CHGNet 0.3.0+D3(BJ) (machine-learned potential) run on Pb2CdI6 (space group P-31m, trigonal), at 1.5 GPa (remark: doubtful: it relaxed to a cell whose proportions differ from the given one's by over 8%) finished: volume = 36.4 Å³ per atom
DFT (r2SCAN) run on MgGeO3 (space group R32, rhombohedral), in the MgSiO3 lattice finished: mean distance to the nearest neighbour = 1.868 Å, mean distance from the Ge site to its 6 nearest neighbours = 1.867 Å
DD-PBE0+SOC run on Sr2AsI (space group R-3m, rhombohedral), uniaxial strain ε = +3% along [1-100] finished: calculated smallest direct gap = 2.622 eV
PET-OMat-S (machine-learned potential) run on Co7Al (space group Fm-3m, cubic), uniaxial [001] strain of +1.5%, laterally clamped (remark: without LO-TO splitting) finished: highest zone-center phonon = 356 cm⁻¹
SevenNet-l3i5 (machine-learned potential) run on Hf3WO8 (space group Immm, orthorhombic) finished: bulk modulus = 198 GPa
rVV10 run on black P (space group Cmce, orthorhombic), uniaxial [100] strain of -2.25%, laterally clamped finished: density of states within about 0.2 eV of the Fermi level = 0.026 states/eV per atom, energy relative to the unstrained cell = 6.011 meV/atom, uniaxial stress, positive in tension = -4.303 GPa
DFT-PBEsol run on Mg2GeTe4 (space group I-42m, tetragonal) finished: volume = 34.1 Å³ per atom
Stillinger-Weber (force field) run on Cd4HgS4Te (space group Imm2, orthorhombic), +2% (001) biaxial strain, out-of-plane dimension fixed finished: energy relative to the unstrained cell = 8.276 meV/atom, mean in-plane stress, positive in tension = 2.400 GPa